Al3Ni2 (P-3m1), Ar bound to the Ni vacancy, Ar next to 6 Al and 1 Ni, host Al displaced off the lattice sites by PBEsol on rescaled r2SCAN geometries (remark: not checked against measurements) → vacancy trapping energy of interstitial argon neglecting zero-point energy (positive when trapping is favorable) 1.26 eV, Ar–vacancy binding energy (relative to interstitial Ar, positive for attraction, with r2SCAN ZPE correction) 1.27 eV
amorphous indium zinc oxide with an atomic In:Zn ratio of 1:5, O atom (bonded to 1 In and 3 Zn at 1.95 to 2.11 Å), defect-free, quenched sample 6 by LAK on r2SCAN geometries (remark: such values missed their lab check; a learned potential made the glass) → ¹⁷O quadrupole coupling C_Q (eQV_zz/h) -2.51 MHz
wurtzite GaN, complex of interstitial Be and a substitutional Fe impurity at the Ga site, charge 0, Cs symmetry, local vibrational mode: the 3rd highest of 4 found about its light atoms, in a phonon gap by r²SCAN (remark: its lab check passed, but had no case like this) → harmonic vibrational wavenumber 404 cm⁻¹
α-cristobalite SiO2(101) with 4.9 single silanols per nm², reaction Y-O-H* + ZnEt2 → Y-O-ZnEt* + C2H6 (next cycle's ligand exchange; following O-H* + YCp3 → O-Y(C5H5)2* + CpH and then O-Y(C5H5)2* + H2O → O-Y(C5H5)(OH)* + CpH and then O-Y(C5H5)(OH)* + H2O → O-Y(OH)2* + CpH; the grafted Y is bonded to three O and one OH of the surface), 1.63 nm² cell by r2SCAN+rVV10 (remark: a surface group had already gained or lost an atom, unlike in the equation; the reference surface relaxed to a lower form; the starting fragment isn't quite the equation's) → E_HOMO (slab, vs. vacuum, after reaction, any gas product removed) -6.41 eV, vacuum-referenced LUMO level of the slab after the step and desorption of any gaseous product -1.45 eV, net change over the step in the simulation cell's out-of-plane dipole (positive outwards, initial surface to final surface, any gas-phase product removed) -0.20 e Å
YAG (Al5Y3O12), substitutional Cd impurity at the Y site, with the pure elements as reservoirs by r2SCAN with HSE06 band edges (remark: not checked against measurements) → E_form (EF at midgap) 6.96 eV, stable charge state q at midgap EF -1 e
non-crystalline In–Ga–Zn oxide with [In]:[Ga]:[Zn] = 1:1:4, H atom (neighbours Zn at 1.64 Å (which has 3 O), Zn at 1.78 Å (5 O); nearest O at 2.54 and 2.69 Å) at interstitial H (charge -1; as H on metal; nearest metals Zn at 1.6 Å, Zn at 1.8 Å, Zn at 2.7 Å, Zn at 3.0 Å and Ga at 3.1 Å) by LAK on r2SCAN geometries (remark: such values missed their lab check, which had only other elements; a learned potential made the glass; usually not the lowest form at this charge) → NQCC C_Q for ²H 0.053 MHz, asymmetry parameter of the nuclear quadrupole interaction 0.62
hydroxyl-covered m-HfO2(-111) with terminal OH at 2.3/nm², bridging OH at 2.3/nm² and H2O at 2.3/nm², surface O atom (bonded to 3 Hf, and to Mo of the adsorbate; 1.3 Å below the adsorbate-free surface's top heavy atom) beside intact adsorbed MoO2Cl2, coverage 0.76 per nm² by HSE06 ΔSCF on r2SCAN+rVV10 geometries (remark: its lab check passed, but had no case like this; a bond of the surface opens) → O 1s binding energy (referenced to the vacuum level of the adsorbate-free surface, calibrated to one measured line) 535.61 eV, EB(O 1s) − EB(substrate O 1s) 0.89 eV
TiB2 (P6/mmm), iron impurity atoms dissolved, rich limits set by the pure elements or spontaneous vacancies, ignoring other compounds by r²SCAN (remark: this method missed its lab check; may not be converged with the cell's size; this route is in doubt) → activation energy for Ti-vacancy-mediated diffusion at equilibrium under Ti-rich conditions, referenced to the most stable site 10.54 eV, equilibrium activation energy for diffusion by the Ti vacancy mechanism, relative to its most stable site (B-rich limit) 7.04 eV
free-standing (111) slab of polar orthorhombic (Pca21) Hf0.5Zr0.5O2 with 4 cation layers, polar axis c, Hf and Zr in alternate planes, with 4 H2O taken up on each face and 1 × (H⁺ taken off on the positive face and H⁺ added on the negative face) per 45 Å² cell by r2SCAN+rVV10 (remark: not checked against measurements; some molecules are loosely bound and turn easily; sensitive to the arrangement of H) → electron potential energy in vacuum outside the positive polar surface minus that outside the negative one 0.95 eV, IE shift vs. bare film (from bulk Ev, avg. of both faces) -1.50 eV
ordered Ga0.75Al0.25P (P-43m), substitutional Te impurity at the P site, an ordered alloy by DD-RSH-CAM (remark: this method missed its lab check) → q_max (stable charge states) 1 e, lowest charge state that is stable 0.00 e
Ru(hfac)2(CO)2 adsorbed on Ru(0001) precovered with 13.2 Al per nm², 1.59 nm² cell, hfac: hexafluoroacetylacetonate by rev-vdW-DF2 (remark: the surface itself rearranges; an adsorbed state may be short-lived; the search may have missed a lower arrangement of the layer) → maximum C-C bond length within the adsorbate 1.54 Å, longest carbon-fluorine bond length in the adsorbate 1.38 Å
the gas-phase dissociative ionization e⁻ + Ta(CH2SiMe3)Cl4 → Ta(CH2SiMe3)Cl3 + Cl⁺ + 2 e⁻ by ωB97M-V//ωB97X-D3(BJ) (remark: not checked against measurements) → Eth (thermochemical, 0 K) 16.83 eV